GGA-PBEsol predicts that P_Te (site 3 of 3) in a sheet of ScSb5Se6Te3 (1 in every 9 substituted) (remark: doubtful) has a work function Φ of 4.93 eV. r2SCAN+rVV10 gives the FePd3Cu(1 0 0) surface in Cmcm, #63 (7.8 Å slab) a specific surface energy of 2.13 J/m^2. r²SCAN gives the Ta10Ge7(11-20) surface in P-31m, #162 (7.7 Å slab) a specific surface energy of 2.11 J/m^2. DFT-LDA gives Vac_Si (q = 0) (site 3 of 3) in SiC in Imm2, #44 (supercell of 30 atoms) a DOS within ~0.4 eV of E_F of 0.151 states/eV per atom. HSE gives a (010) film of PbO2 (~15 Å thick, outermost O replaced by S) a theoretical energy band gap of 0.00 eV. PBEsol0 predicts that Ge_As (site 2 of 6) in InAl2As3 in P3m1, #156 (1 in every 24 substituted) (remark: doubtful) has a net spin magnetic moment per cell of 0.000 μ_B and a largest on-site spin moment of 0.000 μ_B. DFT-LDA predicts that TiV3C2P2 in P3m1, #156 (remark: doubtful: it includes the strain energy of another functional's geometry) has a heat of formation of -0.90 eV/atom. r²SCAN predicts that the (100) surface of Sc2Ni2Si in Immm (3.9 Å film) has a DOS within ~0.2 eV of E_F of 0.870 states/eV per atom. HISS gives Pd8AuZn2 in C2/m a theoretical energy band gap of 0.00 eV. r2SCAN+rVV10 predicts that the Fe3Al5(1 1 0) surface in P4/mmm, #123 (10.4 Å slab) (remark: doubtful) has a work function Φ of 4.58 eV. r²SCAN gives Y2Pt2In3 in C2/m, #12 a lattice parameter a of 10.42 Å, a unit-cell edge length b of 4.363 Å and a cell length c of 7.381 Å. r²SCAN gives Ti_Hf (15-fold site) in Hf5AlSn2 in C2/c, #15 (1 in every 20 substituted) a DOS within ~0.4 eV of E_F of 0.773 states/eV per atom.